At the r2SCAN+rVV10//rev-vdW-DF2 level, the H-elimination step cyclo[C(O)CCH$_2$CHCHCHCHCH]* → cyclo[C(O)CCH$_2$CHCHCCHCH]* + H* on an Rh(100) slab (remark: not checked against measurements) shows a ΔE$_r$ (each adsorbed species calculated separately) of -0.25 eV.
According to LAK on r2SCAN geometries, an O atom (bonded to 2 In and 2 Zn at 2.00 to 2.45 Å) in amorphous In-Zn oxide (In:Zn = 1:1) (defect-free, quenched sample 7) (remark: such values missed their lab check; a learned potential made the glass) has a nuclear quadrupole coupling constant C_Q of ¹⁷O of 5.00 MHz.
At the ωB97M-V/C-PCM//B3LYP-D4 level, Si-Si scission of SiF$_3$-SiH$_2$PH$_2$ by OH⁻, aqueous phase, P:Si cluster model (extra explicit waters: 3, etchant: 1 M, mechanism: associative) (remark: this method missed its lab check) shows a free-energy difference at 25 °C (first intermediate, an adduct, minus separated reactants) of -72.7 kJ/mol, a ΔG‡ of TS2 (Si–Si scission, 25 °C) measured from the separated reactants of -9.1 kJ/mol, a ΔG of the second intermediate vs. separated reactants (bond broken, new group bound to the center, 25 °C) of -23.9 kJ/mol and a free energy of the product complex with respect to the isolated reactants at 25 °C of -185.9 kJ/mol.
At the r2SCAN + one-dimensional multiphonon theory with HSE06 coupling level, Bi on Y's site in cubic Y2O3 [Ia-3] (on the Y site with 6 O neighbours at a mean 2.28 Å, net spin 0 μB at charge +2 and 1 μB at charge +1) (remark: one charge is never the lowest (negative U); from an extrapolated curve; other routes probably dominate; such values missed their lab check badly, and real capture can be far faster) shows a direct non-radiative multiphonon capture cross-section for electrons at 300 K, defect initially in charge state +2 of 1.9e-21 cm².